First-principles data

With r²SCAN, we obtain for a (100)-oriented Ti₂In₅ surface in P4/mbm, tetragonal (14.9 Å thick) a γ_surf of 1.2 J m⁻².
Calculations on a (100)-oriented Cs₂RbMnO₄ surface in Imm2, orthorhombic (12.5 Å thick) with HSE yield a γ_surf of 0.3 J m⁻².
Calculations on a (110)-oriented Heusler Ni₂CuSb surface (8.3 Å thick) with MS-B86bl (remark: doubtful: it includes the strain energy of another functional's geometry) yield a γ_surf of 1.1 J m⁻².
Calculations on the (100) surface of Ti8Si in I4/mmm (4.3 Å film) with r²SCAN yield a γ_surf of 2.1 J m⁻².
Calculations on a (100)-oriented IrAu₂Zn₅ surface in I4/mmm, tetragonal (6.0 Å thick) with DFT-LDA (remark: doubtful: it includes the strain energy of another functional's geometry) yield a γ_surf of 2.0 J m⁻².
With r²SCAN, we obtain for a (010)-oriented Mg₂Au₃Cu surface in Cmmm, orthorhombic (20.2 Å thick) a γ_surf of 1.0 J m⁻².
With SOGGA, we obtain for a (112̄0)-oriented K₃LaBr₆ surface in R3̄, rhombohedral (8.2 Å thick) (remark: doubtful: it includes the strain energy of another functional's geometry) a γ_surf of 0.1 J m⁻².
With DFT-LDA, we obtain for a (101̄0)-oriented PbSe surface in P6₃/mmc, hexagonal (10.9 Å thick) (remark: doubtful: it includes the strain energy of another functional's geometry) a γ_surf of 0.4 J m⁻².
With r²SCAN, we obtain for a (001)-oriented NbRhNi₂ surface in Pmmn, orthorhombic (13.8 Å thick) a γ_surf of 2.7 J m⁻².
With HISS, we obtain for a (001)-oriented K2NiF4-type K₂ZnF₄ surface (13.0 Å thick) (remark: doubtful: it includes the strain energy of another functional's geometry) a γ_surf of 0.2 J m⁻².
Calculations on the (010) surface of AuNi3Sn3 in Cm (4.0 Å film) with r²SCAN yield a γ_surf of 1.1 J m⁻².
Calculations on a (112̄0)-oriented Hf₃ZrBi₂P₂ surface in P3m1, trigonal (7.6 Å thick) with PET-OMAD-S (machine-learned potential) yield a γ_surf of 1.5 J m⁻².
Calculations on a (110)-oriented V₄Fe₅Al surface in P4/mmm, tetragonal (8.0 Å thick) with r2SCAN+rVV10 (remark: doubtful: it includes the strain energy of another functional's geometry) yield a γ_surf of 2.7 J m⁻².
With r²SCAN, we obtain for a (112̄0)-oriented Co₃NiAl₃ surface in R3m, rhombohedral (5.3 Å thick) (remark: doubtful) a γ_surf of 1.7 J m⁻².
Calculations on a (010)-oriented Bi₃InSe₆ surface in P2₁/m, monoclinic (4.1 Å thick) with N12 (remark: doubtful: it includes the strain energy of another functional's geometry) yield a γ_surf of 0.1 J m⁻².
With PET-OMAD-S (machine-learned potential), we obtain for a (001)-oriented TaIr surface in Pmma, orthorhombic (14.4 Å thick) a γ_surf of 2.7 J m⁻².
Calculations on the (110) surface of WSb2S in C2/m (12.5 Å film) with GGA-PBEsol yield a γ_surf of 1.0 J m⁻².
Calculations on a (010)-oriented WAs₂ surface in Cmc2₁, orthorhombic (17.6 Å thick) with MS-B86bl (remark: doubtful: it includes the strain energy of another functional's geometry) yield a γ_surf of 1.0 J m⁻².
Calculations on the (10-10) surface of BaMn3As3 in P63/m (15.0 Å film) with r²SCAN (remark: doubtful) yield a γ_surf of 0.4 J m⁻².
Calculations on a (100)-oriented LaPt₂Ge surface in Cmcm, orthorhombic (10.2 Å thick) with GGA-PBEsol yield a γ_surf of 1.2 J m⁻².
With r2SCAN+rVV10, we obtain for the (001) surface of Mn3P in Cmcm (3.4 Å film) (remark: not the ground state; doubtful: it includes the strain energy of another functional's geometry) a γ_surf of 1.5 J m⁻².
With rev-vdW-DF2, we obtain for a (101̄0)-oriented Sr₂Cu₃Al₆ surface in P6̄2m, hexagonal (20.1 Å thick) (remark: doubtful: it includes the strain energy of another functional's geometry) a γ_surf of 1.0 J m⁻².
Calculations on a (001)-oriented Sr₂SnS₃ surface in C2/c, monoclinic (4.0 Å thick) with SG4 (remark: doubtful: it includes the strain energy of another functional's geometry) yield a γ_surf of 0.6 J m⁻².
Calculations on a (100)-oriented FePdNi₄ surface in C2/m, monoclinic (11.3 Å thick) with PET-OMat-S (machine-learned potential) yield a γ_surf of 2.2 J m⁻².